First-principles data

* Zn2Ga2Sn2BiSb5 (space group C2): DFT-LDA mean atomic volume 30 Å³ per atom
* InAsS (space group P21/m), +1.6% uniaxial strain along [100]: DFT-LDA mean atomic volume 21 Å³ per atom
* ZrNbMo (space group P3m1): PET-OMAD-S (machine-learned potential) mean atomic volume 18 Å³ per atom
* HfSnS4 (space group P3m1): r2SCAN+D3(BJ) mean atomic volume 23 Å³ per atom